Simulation summary

Crystal  Space group  Functional  Result
blödite-type Na2Co(SO4)2·4H2O  -  r²SCAN+U  NN H–O separation 0.98 angstrom; NN S–O separation 1.47 angstrom; NN Co–O separation 2.09 angstrom; NN Na–O separation 2.35 angstrom
Al4Cu9Sr  I4/mcm  DFT-r2SCAN  first-neighbor distance r(Cu–Cu) 2.48 angstrom; NN Cu–Al separation 2.50 angstrom; NN Sr–Al separation 3.41 angstrom
Ir6NiFe5  Cmmm  DFT-r2SCAN  NN Fe–Ir separation 2.57 angstrom; NN Ni–Ir separation 2.57 angstrom
Tl3TaSe3S  R3m  r²SCAN+rVV10  NN Ta–S separation 2.26 angstrom; NN Ta–Se separation 2.41 angstrom; NN Tl–S separation 3.09 angstrom
Zn2Li3  R-3m  DFT-r2SCAN  first-neighbor distance r(Zn–Zn) 2.59 angstrom; NN Li–Zn separation 2.63 angstrom; first-neighbor distance r(Li–Li) 2.65 angstrom
InBeKF4  P2_1/m  r²SCAN+rVV10  NN Be–F separation 1.53 angstrom; NN In–F separation 2.39 angstrom; NN K–F separation 2.60 angstrom
InAu6Mn  C2/m  DFT-r2SCAN  first-neighbor distance r(Au–Au) 2.85 angstrom; NN Mn–Au separation 2.88 angstrom; NN Au–In separation 2.91 angstrom
LaNiGa3  I4mm  DFT-r2SCAN  NN Ni–Ga separation 2.36 angstrom; NN La–Ga separation 3.16 angstrom
K2GeVF6  P-1  r²SCAN+U  NN V–F separation 2.08 angstrom; NN Ge–F separation 2.21 angstrom; NN K–F separation 2.70 angstrom
sanguite (CuKCl3)  -  r²SCAN+U  NN Cu–Cl separation 2.26 angstrom; NN K–Cl separation 3.10 angstrom
Ag3TeS3Br  R3m  r²SCAN+rVV10  NN Te–S separation 2.39 angstrom; NN Ag–S separation 2.52 angstrom; NN Ag–Br separation 2.77 angstrom
C26H26F6N8O6Si  P-1  r²SCAN+rVV10  NN Si–F separation 1.68 angstrom
Mg7Au2Sn  I4/mmm  DFT-r2SCAN  NN Mg–Au separation 2.70 angstrom; first-neighbor distance r(Mg–Mg) 3.09 angstrom; NN Mg–Sn separation 3.12 angstrom
SrIrZn3  P4/nmm  DFT-r2SCAN  NN Ir–Zn separation 2.45 angstrom; NN Sr–Zn separation 3.32 angstrom
Cs2PtU3O12  R-3m  DFT-r2SCAN  NN Pt–O separation 1.98 angstrom; NN U–O separation 2.00 angstrom; NN Cs–O separation 3.36 angstrom
SnCu4Y  F-43m  DFT-r2SCAN  first-neighbor distance r(Cu–Cu) 2.55 angstrom; NN Cu–Sn separation 2.99 angstrom; NN Y–Cu separation 2.99 angstrom